Simulation summary

Task: estimate the r2SCAN result for YbIr6Si4 in P-6m2, hexagonal.
Answer: ⟨q_Bader⟩(Yb) 1.58 e, ⟨q_Bader⟩(Ir) -1.08 e and ⟨q_Bader⟩(Si) 1.23 e